## SrO2 (I4/mmm)
r2SCAN+rVV10 results
shear modulus G: 52 GPa
elastic modulus (E): 130 GPa

## LiSr₄B₃P₆ (Im3̄m)
r2SCAN meta-GGA results
shear modulus G: 20 GPa
elastic modulus (E): 52 GPa

## CaLaY2Te4 (P4/mmm)
DFT (PBEsol) results
shear modulus G: 28 GPa
elastic modulus (E): 73 GPa

## CrFe₃Si₂ (P3̄m1)
r2SCAN meta-GGA results
shear modulus G: 172 GPa
elastic modulus (E): 422 GPa

## LaRu₂Ga₂B (P4/mmm)
DFT (PBEsol) results
shear modulus G: 103 GPa
elastic modulus (E): 252 GPa

## BiFeO3 (Pna21)
r2SCAN+U results
shear modulus G: 43 GPa
elastic modulus (E): 107 GPa

## Sr₃Mg₂CdZn₃Sb₆ (P3m1)
r2SCAN meta-GGA results
shear modulus G: 23 GPa
elastic modulus (E): 58 GPa

## TlGaGeSiO₆ (I4₁/a)
r2SCAN meta-GGA results
shear modulus G: 21 GPa
elastic modulus (E): 55 GPa